Computed values

| formula | space group | system | expt. | theory | remark | result |
|---|---|---|---|---|---|---|
| PbGeSi4N8 | Pm | - | - | PET-MAD-S 1.6 (machine-learned potential) | - | shear modulus (Hill average) 78.88 GPa; Young's modulus (Hill average) 206.8 GPa; highest zone-centre vibration of the computed cell 1002 cm⁻¹ |
| LiGaS2 | P3m1 | (11-20) surface, 11.4 Å film | - | LDA | - | electron affinity 4.40 eV |
| SrPbCl4 | - | (11-20) slab, ~8 Å thick ({110} of the parent cubic lattice), outermost Pb replaced by Ca | - | PBE | - | calculated band gap 3.97 eV |
| IrRuO4 | Cmmm | - | - | SevenNet-l3i5 (machine-learned potential) | - | bulk modulus 256 GPa |
| L12 Fe3Ga(111) surface | No. 221 | 8.3 Å thick | - | PBEsol | - | density of states within about 0.2 eV of the Fermi level 0.990 states/eV per atom; spin polarisation near the Fermi level -30.62 %; largest spin moment on one atom 2.401 μB |
| selenium monosulfide | No. 5 | neutral selenium-on-sulfur antisite defect (site 2 of 2), 24-atom cell, S-rich growth conditions | - | TPSS | doubtful: it includes the strain energy of another functional's geometry | defect formation energy -0.33 eV |
| CuHFCl | No. 160 | free-standing 2D crystal, 2-layer | - | PBE+D3 | - | calculated band gap 0.00 eV |
| YSc6AlN8 | C2/m | - | - | PBE | - | lattice constant a 10.12 Å; lattice constant b 4.566 Å; lattice constant c 8.979 Å |
| ScBiAl2O6 | No. 146 | bismuth-site tin, 1 of 4 replaced | - | PBE | - | net spin moment of the cell 0.998 μB; largest spin moment on one atom 0.340 μB |
| Ba2HfO4 | No. 139 | neutral barium self-interstitial, pure-element reservoirs, 35-atom supercell | - | SevenNet-0 (machine-learned potential) | - | defect formation energy 3.71 eV |
| KBi2 | No. 141 | potassium-site strontium, biaxial ε∥ = +3.6% on (001), doping level 1/8 | - | r²SCAN | doubtful | density of states within about 0.4 eV of the Fermi level 0.442 states/eV per atom |
| Td-tungsten(IV) telluride | - | tellurium-site chlorine (site 3 of 4), 1 of 16 replaced | - | PBE+D3(BJ) | - | lattice constant a 3.464 Å; lattice constant b 6.238 Å; lattice constant c 13.78 Å; mean distance from the doped site to its 3 nearest neighbours 2.475 Å; change in volume per atom -0.073 % |
| beta-trisilicon tetranitride(0001) surface | - | 4.4 Å thick | Si3N4 (amorphous): electron affinity 2 eV | PBE0@PBE | - | electron affinity 3.72 eV |
| wurtzite aluminium arsenide(11-20) surface | - | 12.0 Å thick | AlAs (zincblende, F-43m): electron affinity 3.5 eV (298 K) | PBE+D3(BJ)-ATM | - | electron affinity 3.83 eV |
| Ga3AsSb2 | I-4m2 | neutral Ga vacancy (next to 4 Sb), 30-atom cell, from the pure elements | - | PBEsol+D3 | doubtful: it includes the strain energy of another functional's geometry | defect formation energy 2.03 eV |
| antifluorite dirhodium phosphide | - | neutral rhodium vacancy, 24-atom cell, Rh-rich growth conditions | - | PBEsol | - | defect formation energy 1.80 eV |